Computed values

With transition-state theory on r2SCAN+rVV10, we obtain for the reaction Si-O + NH3 → Si-NH2 + H-O of one molecule with one Si-O bond in OSG (SiCOH) with two methyl groups per three Si atoms (modeled as Si$_{27}$C$_{18}$O$_{45}$H$_{54}$) (at one 1.64 Å bond picked for a low transition state, with the attacked Si bonded to 3 O and 1 C, and the leaving O to 2 Si at an angle of 130° to the bond) (remark: not checked against measurements; the glass is a bond-switching model; no tunnelling or back reaction) a log₁₀ A (pre-exponential factor A in s⁻¹, with zero-point correction, 900 °C) of 11.5.